Relaxed structures from a DFT study of Si on Zr's site at the prismatic ⟨a⟩ edge dislocation in Zr (P63/mmc)

They can include metastable forms and reference structures, such as a clean host or a free molecule. Learned potentials proposed many of the starting structures, and made any amorphous part.

The defect in the dipole's cell (SiZr647), relaxed in PBEsol with the first 414 atoms held:
648
Lattice="42.8226 0 0 1.4974 33.2304 0 0 0 10.2462" pbc="T T T"
Zr 25.672 1.623 0.001
Zr 22.397 1.718 0.001
Zr 38.797 1.658 0.001
Zr 19.105 1.843 0.001
Zr 42.098 1.768 0.001
Zr 2.595 1.905 0.001
Zr 5.899 1.98 0.001
Zr 9.207 1.999 0
Zr 12.515 1.992 0
Zr 15.815 1.95 0.001
Zr 27.325 4.314 0.002
Zr 30.59 4.271 0.002
Zr 33.858 4.281 0.002
Zr 37.131 4.336 0.002
Zr 24.057 4.397 0.002
Zr 40.414 4.427 0.001
Zr 20.778 4.509 0.001
Zr 0.894 4.551 0.001
Zr 17.471 4.646 0.001
Zr 4.231 4.682 0.001
Zr 7.544 4.727 0
Zr 10.853 4.735 0
Zr 14.162 4.714 0.001
Zr 28.981 7.032 0.002
Zr 32.212 7.011 0.002
Zr 35.45 7.041 0.002
Zr 25.745 7.098 0.002
Zr 38.702 7.116 0.001
Zr 22.488 7.199 0.002
Zr 41.988 7.227 0.001
Zr 19.185 7.325 0.002
Zr 2.51 7.369 0
Zr 5.886 7.537 -0.001
Zr 15.815 7.493 0.002
Zr 9.193 7.571 0
Zr 12.492 7.559 0
Zr 27.467 9.833 0.002
Zr 30.615 9.784 0.002
Zr 33.768 9.786 0.002
Zr 36.917 9.84 0.002
Zr 24.33 9.92 0.002
Zr 40.05 9.937 0.001
Zr 21.213 10.041 0.002
Zr 43.151 10.082 0
Zr 18.153 10.219 0.001
Zr 3.355 10.304 0
Zr 6.324 10.525 0
Zr 15.158 10.459 0
Zr 9.267 10.57 -0.001
Zr 12.204 10.558 0.001
Zr 22.896 12.801 0.002
Zr 1.659 13.036 0
Zr 19.847 12.976 0.001
Zr 4.687 13.236 0
Zr 16.818 13.181 0.001
Zr 7.727 13.33 0
Zr 10.751 13.344 0
Zr 13.777 13.309 0.001
Zr 21.46 15.733 0.001
Zr 18.414 15.911 0.001
Zr 3.085 15.954 0
Zr 15.351 16.044 0
Zr 6.154 16.076 0
Zr 9.221 16.135 0
Zr 12.281 16.124 0
Zr 19.999 18.65 0.001
Zr 4.565 18.797 0
Zr 16.923 18.771 0
Zr 7.654 18.88 0
Zr 10.747 18.906 0
Zr 13.839 18.861 0
Zr 18.519 21.497 0
Zr 6.061 21.604 0
Zr 12.302 21.647 0
Zr 15.416 21.59 0
Zr 9.18 21.653 0
Zr 20.145 24.205 0
Zr 4.434 24.31 0.001
Zr 17.028 24.303 0
Zr 7.579 24.374 0
Zr 10.735 24.395 0
Zr 13.888 24.37 0
Zr 18.805 26.991 0
Zr 5.873 27.066 0.001
Zr 9.109 27.109 0
Zr 12.341 27.111 0
Zr 15.57 27.069 0
Zr 20.538 29.638 0
Zr 4.163 29.723 0.001
Zr 17.263 29.738 0
Zr 7.441 29.791 0
Zr 10.717 29.817 0
Zr 13.992 29.8 0
Zr 22.217 32.285 0.001
Zr 2.478 32.367 0.001
Zr 18.929 32.405 0.001
Zr 5.774 32.464 0.001
Zr 9.064 32.509 0
Zr 12.359 32.514 0
Zr 15.648 32.483 0.001
Zr 24.01 0.812 2.562
Zr 20.722 0.927 2.562
Zr 40.465 0.885 2.563
Zr 0.959 1.019 2.562
Zr 17.437 1.04 2.562
Zr 4.252 1.104 2.562
Zr 7.548 1.144 2.562
Zr 10.858 1.146 2.562
Zr 14.158 1.115 2.562
Zr 28.945 3.427 2.563
Zr 32.221 3.416 2.563
Zr 35.497 3.45 2.563
Zr 25.674 3.481 2.563
Zr 38.778 3.525 2.563
Zr 22.4 3.577 2.563
Zr 42.074 3.641 2.563
Zr 19.111 3.702 2.562
Zr 2.565 3.772 2.562
Zr 5.868 3.815 2.562
Zr 9.192 3.811 2.562
Zr 12.52 3.81 2.562
Zr 15.829 3.793 2.562
Zr 30.59 6.118 2.563
Zr 33.822 6.127 2.563
Zr 24.126 6.227 2.563
Zr 27.36 6.154 2.563
Zr 37.06 6.177 2.563
Zr 20.871 6.325 2.563
Zr 40.314 6.259 2.563
Zr 0.78 6.364 2.562
Zr 4.149 6.444 2.561
Zr 7.514 6.436 2.561
Zr 10.855 6.436 2.562
Zr 14.204 6.439 2.563
Zr 17.565 6.43 2.563
Zr 32.183 8.837 2.564
Zr 25.886 8.916 2.563
Zr 29.029 8.854 2.564
Zr 35.339 8.866 2.564
Zr 38.481 8.937 2.563
Zr 22.765 9.011 2.563
Zr 41.598 9.038 2.562
Zr 19.672 9.122 2.563
Zr 1.852 9.156 2.561
Zr 7.788 9.242 2.561
Zr 10.742 9.245 2.56
Zr 13.693 9.245 2.559
Zr 4.849 9.253 2.56
Zr 16.643 9.253 2.563
Zr 27.494 11.63 2.563
Zr 24.39 11.719 2.563
Zr 39.957 11.738 2.563
Zr 21.299 11.835 2.563
Zr 43.042 11.869 2.562
Zr 3.256 12.031 2.561
Zr 18.245 11.991 2.562
Zr 6.252 12.135 2.561
Zr 9.245 12.12 2.561
Zr 12.247 12.128 2.562
Zr 15.234 12.129 2.562
Zr 22.905 14.56 2.562
Zr 19.847 14.716 2.562
Zr 1.649 14.751 2.562
Zr 4.686 14.91 2.562
Zr 16.806 14.877 2.562
Zr 7.721 14.977 2.562
Zr 10.741 14.984 2.562
Zr 13.764 14.97 2.562
Zr 21.44 17.472 2.562
Zr 18.396 17.64 2.562
Zr 3.083 17.668 2.562
Zr 6.146 17.778 2.561
Zr 9.209 17.829 2.561
Zr 12.265 17.821 2.561
Zr 15.333 17.754 2.562
Zr 20.008 20.408 2.561
Zr 16.929 20.532 2.562
Zr 4.534 20.555 2.562
Zr 7.631 20.631 2.562
Zr 13.832 20.615 2.561
Zr 10.731 20.654 2.562
Zr 18.584 23.295 2.561
Zr 6 23.404 2.562
Zr 12.303 23.443 2.561
Zr 15.45 23.387 2.561
Zr 9.15 23.45 2.561
Zr 20.449 26.014 2.561
Zr 4.234 26.131 2.562
Zr 17.187 26.119 2.561
Zr 7.483 26.199 2.562
Zr 10.718 26.221 2.562
Zr 13.95 26.192 2.561
Zr 22.161 28.705 2.562
Zr 2.528 28.824 2.562
Zr 18.88 28.819 2.561
Zr 5.808 28.908 2.562
Zr 15.611 28.906 2.561
Zr 9.079 28.956 2.562
Zr 12.346 28.957 2.561
Zr 23.836 31.37 2.562
Zr 20.542 31.496 2.562
Zr 43.67 31.486 2.562
Zr 4.143 31.59 2.562
Zr 17.265 31.596 2.562
Zr 7.425 31.656 2.562
Zr 10.708 31.683 2.562
Zr 13.991 31.662 2.562
Zr 25.672 1.623 5.125
Zr 22.397 1.718 5.124
Zr 38.797 1.658 5.125
Zr 19.105 1.843 5.124
Zr 42.098 1.768 5.124
Zr 2.595 1.905 5.124
Zr 5.899 1.98 5.124
Zr 9.207 1.999 5.123
Zr 12.515 1.992 5.123
Zr 15.815 1.95 5.124
Zr 27.325 4.314 5.125
Zr 30.59 4.271 5.125
Zr 33.857 4.28 5.125
Zr 37.131 4.336 5.125
Zr 24.057 4.397 5.125
Zr 40.414 4.427 5.124
Zr 20.778 4.509 5.124
Zr 0.894 4.551 5.124
Zr 17.471 4.646 5.124
Zr 4.231 4.682 5.124
Zr 7.544 4.728 5.123
Zr 10.853 4.735 5.123
Zr 14.162 4.714 5.124
Zr 28.981 7.032 5.125
Zr 32.212 7.011 5.125
Zr 35.45 7.041 5.125
Zr 25.745 7.098 5.125
Zr 38.702 7.116 5.125
Zr 22.489 7.199 5.125
Zr 41.988 7.227 5.124
Zr 19.185 7.325 5.125
Zr 2.51 7.369 5.123
Zr 5.886 7.537 5.122
Zr 15.815 7.493 5.125
Zr 9.193 7.571 5.123
Zr 12.492 7.559 5.123
Zr 27.467 9.833 5.125
Zr 30.615 9.784 5.125
Zr 33.768 9.786 5.125
Zr 36.917 9.84 5.125
Zr 24.33 9.92 5.125
Zr 40.05 9.937 5.124
Zr 21.213 10.041 5.125
Zr 43.151 10.082 5.123
Zr 18.153 10.219 5.124
Zr 3.355 10.304 5.123
Zr 6.324 10.525 5.123
Zr 15.158 10.459 5.123
Zr 9.267 10.57 5.123
Zr 12.204 10.558 5.124
Zr 22.896 12.801 5.125
Zr 1.659 13.036 5.123
Zr 19.847 12.975 5.125
Zr 4.687 13.236 5.123
Zr 16.818 13.181 5.124
Zr 7.727 13.33 5.123
Zr 10.75 13.344 5.123
Zr 13.776 13.309 5.124
Zr 21.46 15.733 5.124
Zr 18.414 15.911 5.124
Zr 3.085 15.954 5.123
Zr 15.351 16.044 5.124
Zr 6.154 16.076 5.123
Zr 9.221 16.135 5.123
Zr 12.281 16.124 5.123
Zr 19.999 18.65 5.124
Zr 4.565 18.797 5.123
Zr 16.923 18.771 5.124
Zr 7.654 18.88 5.123
Zr 10.747 18.906 5.123
Zr 13.839 18.861 5.123
Zr 18.519 21.497 5.123
Zr 6.061 21.604 5.123
Zr 12.302 21.647 5.123
Zr 15.416 21.59 5.123
Zr 9.18 21.653 5.123
Zr 20.145 24.205 5.123
Zr 4.434 24.31 5.124
Zr 17.028 24.303 5.123
Zr 7.579 24.374 5.123
Zr 10.735 24.395 5.123
Zr 13.888 24.37 5.123
Zr 18.805 26.991 5.123
Zr 5.873 27.066 5.124
Zr 9.109 27.109 5.123
Zr 12.341 27.111 5.123
Zr 15.57 27.069 5.123
Zr 20.538 29.638 5.123
Zr 4.163 29.723 5.124
Zr 17.263 29.738 5.123
Zr 7.441 29.791 5.123
Zr 10.717 29.817 5.123
Zr 13.992 29.8 5.123
Zr 22.217 32.285 5.124
Zr 2.478 32.367 5.124
Zr 18.929 32.405 5.124
Zr 5.774 32.464 5.124
Zr 9.064 32.509 5.124
Zr 12.359 32.514 5.123
Zr 15.648 32.483 5.124
Zr 24.01 0.812 7.685
Zr 20.722 0.927 7.685
Zr 40.465 0.885 7.686
Zr 0.959 1.019 7.685
Zr 17.437 1.04 7.685
Zr 4.252 1.104 7.685
Zr 7.547 1.144 7.685
Zr 10.857 1.146 7.685
Zr 14.158 1.115 7.685
Zr 28.945 3.427 7.686
Zr 32.221 3.416 7.686
Zr 35.497 3.45 7.686
Zr 25.674 3.481 7.686
Zr 38.778 3.526 7.686
Zr 22.4 3.577 7.686
Zr 42.074 3.641 7.686
Zr 19.111 3.702 7.685
Zr 2.565 3.772 7.686
Zr 5.868 3.815 7.685
Zr 9.192 3.811 7.685
Zr 12.52 3.81 7.685
Zr 15.829 3.793 7.685
Zr 30.59 6.118 7.686
Zr 33.822 6.127 7.686
Zr 24.126 6.227 7.686
Zr 27.36 6.154 7.686
Zr 37.06 6.177 7.686
Zr 20.871 6.325 7.686
Zr 40.314 6.259 7.686
Zr 0.78 6.364 7.685
Zr 4.149 6.444 7.684
Zr 7.513 6.436 7.684
Zr 10.855 6.436 7.685
Zr 14.203 6.439 7.686
Zr 17.565 6.43 7.686
Zr 32.183 8.837 7.687
Zr 25.886 8.916 7.686
Zr 29.029 8.854 7.687
Zr 35.339 8.866 7.687
Zr 38.481 8.937 7.686
Zr 22.765 9.011 7.686
Zr 41.598 9.038 7.685
Zr 19.672 9.122 7.686
Zr 1.852 9.156 7.684
Zr 7.788 9.242 7.684
Zr 10.742 9.245 7.683
Zr 13.693 9.245 7.682
Zr 4.849 9.253 7.683
Zr 16.643 9.253 7.686
Zr 27.495 11.63 7.686
Zr 24.39 11.719 7.686
Zr 39.957 11.738 7.686
Zr 21.299 11.835 7.686
Zr 43.042 11.869 7.685
Zr 3.256 12.031 7.684
Zr 18.245 11.991 7.685
Zr 6.252 12.135 7.684
Zr 9.245 12.12 7.684
Zr 12.247 12.129 7.685
Zr 15.234 12.129 7.685
Zr 22.905 14.56 7.686
Zr 19.847 14.716 7.685
Zr 1.649 14.751 7.685
Zr 4.686 14.91 7.685
Zr 16.806 14.877 7.685
Zr 7.721 14.977 7.685
Zr 10.741 14.984 7.685
Zr 13.764 14.969 7.685
Zr 21.44 17.472 7.685
Zr 18.396 17.64 7.685
Zr 3.083 17.668 7.685
Zr 6.146 17.778 7.684
Zr 9.209 17.829 7.684
Zr 12.265 17.821 7.684
Zr 15.333 17.754 7.685
Zr 20.008 20.408 7.684
Zr 16.929 20.532 7.684
Zr 4.534 20.555 7.685
Zr 7.631 20.631 7.685
Zr 13.832 20.615 7.684
Zr 10.731 20.654 7.685
Zr 18.584 23.295 7.684
Zr 6 23.404 7.685
Zr 12.303 23.443 7.684
Zr 15.45 23.387 7.684
Zr 9.15 23.45 7.684
Zr 20.449 26.014 7.684
Zr 4.234 26.131 7.685
Zr 17.187 26.119 7.684
Zr 7.483 26.199 7.685
Zr 10.719 26.221 7.684
Zr 13.95 26.192 7.684
Zr 22.161 28.705 7.685
Zr 2.528 28.824 7.685
Zr 18.88 28.819 7.685
Zr 5.808 28.908 7.685
Zr 15.611 28.906 7.684
Zr 9.079 28.956 7.684
Zr 12.346 28.957 7.685
Zr 23.836 31.37 7.685
Zr 20.542 31.496 7.685
Zr 43.67 31.486 7.686
Zr 4.143 31.59 7.685
Zr 17.265 31.596 7.685
Zr 7.425 31.656 7.685
Zr 10.708 31.683 7.685
Zr 13.991 31.662 7.685
Zr 32.231 1.545 0
Zr 28.949 1.558 0.002
Zr 35.51 1.58 0.002
Zr 29.077 12.612 0.002
Zr 32.177 12.576 0.002
Zr 35.278 12.61 0.003
Zr 25.977 12.682 0.002
Zr 38.372 12.698 0.002
Zr 41.449 12.826 0.001
Zr 33.692 15.404 0.001
Zr 27.565 15.458 0.004
Zr 36.751 15.475 0.001
Zr 24.504 15.57 0.002
Zr 39.825 15.578 0.004
Zr 42.861 15.77 0.002
Zr 26.091 18.335 0
Zr 32.164 18.257 0.019
Zr 35.172 18.266 0.019
Zr 23.052 18.493 0
Zr 1.488 18.679 0
Zr 27.661 21.081 0.002
Zr 21.604 21.377 0.001
Zr 42.687 21.392 0
Zr 2.956 21.514 0.001
Zr 26.302 23.965 0.021
Zr 29.276 23.986 0.022
Zr 37.978 23.968 0.023
Zr 23.256 24.091 0.003
Zr 41.015 24.101 0.01
Zr 1.297 24.213 0.003
Zr 32.083 26.739 0.016
Zr 35.408 26.74 0.021
Zr 28.7 26.782 0.001
Zr 22.058 26.887 0.003
Zr 42.169 26.885 0.003
Zr 2.624 26.986 0.002
Zr 27.099 29.429 0.001
Zr 30.424 29.384 0.007
Zr 37.064 29.384 0.006
Zr 23.821 29.514 -0.001
Zr 40.375 29.473 0.001
Zr 43.694 29.614 0.001
Zr 28.788 32.093 0.002
Zr 32.085 32.07 0
Zr 35.389 32.078 0.001
Zr 38.677 32.125 0.001
Zr 25.5 32.18 0.001
Zr 41.98 32.231 0.002
Zr 33.652 21.199 0.117
Zr 27.295 0.736 2.563
Zr 30.587 0.708 2.563
Zr 33.873 0.718 2.563
Zr 37.161 0.775 2.563
Zr 30.609 11.586 2.563
Zr 33.733 11.589 2.563
Zr 36.851 11.647 2.563
Zr 32.16 14.336 2.563
Zr 25.984 14.447 2.562
Zr 29.073 14.376 2.563
Zr 35.254 14.376 2.563
Zr 38.336 14.468 2.563
Zr 41.419 14.578 2.563
Zr 30.623 17.119 2.562
Zr 33.685 17.135 2.563
Zr 27.555 17.191 2.562
Zr 36.755 17.197 2.563
Zr 24.491 17.31 2.562
Zr 39.824 17.316 2.563
Zr 42.864 17.502 2.562
Zr 29.148 19.917 2.562
Zr 32.182 19.987 2.563
Zr 35.145 20.008 2.564
Zr 38.201 20.025 2.563
Zr 26.102 20.051 2.562
Zr 23.068 20.239 2.561
Zr 41.224 20.249 2.563
Zr 1.448 20.437 2.563
Zr 30.908 22.696 2.561
Si 33.651 22.716 2.564
Zr 36.394 22.734 2.563
Zr 27.862 22.782 2.562
Zr 24.803 22.98 2.561
Zr 39.457 22.982 2.564
Zr 21.715 23.169 2.561
Zr 42.537 23.18 2.563
Zr 2.849 23.315 2.563
Zr 33.709 25.533 2.563
Zr 27.087 25.747 2.561
Zr 30.376 25.711 2.563
Zr 37.09 25.73 2.563
Zr 23.752 25.885 2.561
Zr 40.454 25.901 2.563
Zr 43.778 26.026 2.562
Zr 28.761 28.529 2.562
Zr 32.111 28.471 2.563
Zr 35.368 28.482 2.563
Zr 25.459 28.576 2.562
Zr 38.72 28.566 2.563
Zr 42.054 28.711 2.562
Zr 30.438 31.224 2.563
Zr 33.735 31.214 2.562
Zr 37.031 31.243 2.563
Zr 27.122 31.278 2.562
Zr 40.346 31.348 2.562
Zr 33.652 21.198 5.012
Zr 32.23 1.545 5.126
Zr 28.949 1.558 5.124
Zr 35.51 1.58 5.125
Zr 29.077 12.612 5.124
Zr 32.178 12.576 5.123
Zr 35.278 12.61 5.123
Zr 25.977 12.682 5.124
Zr 38.372 12.698 5.124
Zr 41.449 12.826 5.124
Zr 30.643 15.411 5.127
Zr 33.692 15.404 5.125
Zr 27.565 15.458 5.121
Zr 36.751 15.474 5.126
Zr 24.504 15.57 5.123
Zr 39.825 15.578 5.122
Zr 42.861 15.77 5.123
Zr 29.128 18.224 5.128
Zr 26.091 18.334 5.125
Zr 32.164 18.257 5.106
Zr 35.172 18.265 5.107
Zr 38.231 18.311 5.128
Zr 23.052 18.493 5.125
Zr 41.258 18.51 5.127
Zr 1.488 18.679 5.124
Zr 30.624 21.05 5.129
Zr 36.668 21.04 5.134
Zr 27.661 21.081 5.122
Zr 24.656 21.221 5.13
Zr 39.645 21.222 5.133
Zr 21.604 21.377 5.122
Zr 42.687 21.392 5.127
Zr 2.956 21.514 5.124
Zr 32.18 23.927 5.129
Zr 35.089 23.935 5.144
Zr 26.303 23.965 5.102
Zr 29.277 23.986 5.105
Zr 37.979 23.969 5.106
Zr 23.256 24.091 5.12
Zr 41.015 24.101 5.117
Zr 1.297 24.212 5.123
Zr 32.082 26.738 5.11
Zr 35.408 26.74 5.105
Zr 25.352 26.785 5.127
Zr 28.698 26.782 5.123
Zr 38.819 26.773 5.128
Zr 22.058 26.887 5.121
Zr 42.169 26.885 5.123
Zr 2.625 26.986 5.122
Zr 27.099 29.429 5.124
Zr 30.424 29.383 5.118
Zr 33.747 29.398 5.134
Zr 37.064 29.384 5.119
Zr 23.821 29.514 5.125
Zr 40.375 29.472 5.125
Zr 43.694 29.614 5.124
Zr 28.787 32.094 5.124
Zr 32.085 32.069 5.126
Zr 35.389 32.078 5.125
Zr 38.677 32.125 5.124
Zr 25.5 32.18 5.124
Zr 41.98 32.231 5.124
Zr 27.294 0.732 7.686
Zr 30.582 0.705 7.686
Zr 33.877 0.716 7.686
Zr 37.162 0.774 7.686
Zr 30.609 11.582 7.686
Zr 33.733 11.582 7.686
Zr 36.852 11.643 7.686
Zr 32.159 14.325 7.686
Zr 25.982 14.445 7.685
Zr 29.068 14.372 7.686
Zr 35.256 14.364 7.686
Zr 38.34 14.462 7.686
Zr 41.42 14.576 7.686
Zr 30.64 17.117 7.686
Zr 33.685 17.11 7.686
Zr 27.554 17.173 7.685
Zr 36.739 17.188 7.686
Zr 24.489 17.303 7.685
Zr 39.822 17.3 7.686
Zr 42.866 17.496 7.685
Zr 29.127 19.914 7.685
Zr 32.182 19.892 7.685
Zr 35.141 19.904 7.686
Zr 26.088 20.041 7.685
Zr 38.217 20.016 7.686
Zr 23.059 20.242 7.684
Zr 41.239 20.248 7.686
Zr 1.454 20.437 7.686
Zr 33.63 22.641 7.687
Zr 30.707 22.668 7.685
Zr 36.56 22.71 7.685
Zr 27.78 22.763 7.685
Zr 24.791 23.009 7.684
Zr 39.499 23.005 7.686
Zr 21.713 23.169 7.684
Zr 42.552 23.191 7.686
Zr 2.853 23.316 7.686
Zr 33.734 25.648 7.686
Zr 27.108 25.719 7.685
Zr 30.434 25.665 7.687
Zr 37.042 25.69 7.687
Zr 23.736 25.893 7.684
Zr 40.474 25.903 7.686
Zr 43.788 26.031 7.685
Zr 28.767 28.508 7.686
Zr 32.077 28.461 7.686
Zr 35.404 28.47 7.686
Zr 25.466 28.568 7.685
Zr 38.719 28.561 7.686
Zr 42.057 28.71 7.686
Zr 30.431 31.214 7.686
Zr 33.736 31.218 7.686
Zr 37.036 31.237 7.686
Zr 27.124 31.272 7.686
Zr 40.347 31.347 7.686
Zr 30.643 15.411 10.245
Zr 29.127 18.225 10.242
Zr 38.231 18.312 10.243
Zr 41.258 18.51 10.245
Zr 36.668 21.041 10.238
Zr 30.624 21.051 10.241
Zr 24.655 21.221 10.24
Zr 39.645 21.222 10.241
Zr 32.18 23.928 10.243
Zr 35.09 23.933 10.227
Zr 25.352 26.785 10.243
Zr 38.82 26.773 10.245
Zr 33.747 29.398 10.238
